Simulation summary

DFT (PBEsol) run on Rb2K3NaO2Te [No. 25] finished: electron effective mass = 0.38 m0